First-principles data

L11 NiCu by PET-OMAD-S (machine-learned potential) => K_0 190 GPa